First-principles data

| Crystal | Symmetry | Theory | Volume [Å³/atom] |
|---|---|---|---|
| Tl3Ce3ScS8 | R-3m | r2SCAN+rVV10 | 28 |